- Si3Ge5 [P-43m]: GFN1-xTB (tight binding) cell volume per atom 23.4 Å³/atom